Computed values

## ZnGaON [Pca2_1], C-for-O substitution (C_O), in equilibrium with the competing phases the host would decompose into
r2SCAN with HSE06 band edges results
E_form at the VBM (q = +4): 2.45 eV
E_form at the VBM (q = +3): 2.48 eV

## Mg3HgO4 [Cmmm], native Mg interstitial (Mg_i), in equilibrium with the competing phases the host would decompose into
r2SCAN with HSE06 band edges results
E_form at the VBM (q = +2): 2.72 eV
E_form at the VBM (q = 0): 5.87 eV

## cubic zirconium oxysulfide, native Zr interstitial (Zr_i), at the allowed chemical potentials that minimize its formation energy
r2SCAN with HSE06 band edges results
E_form at the VBM (q = -4): 21.84 eV

## wurtsalt ZnZrN2, Zr-site vacancy (V_Zr), in equilibrium with the competing phases the host would decompose into
r2SCAN with HSE06 band edges results
remark: further charges may be stable
E_form at the VBM (q = +4): 2.71 eV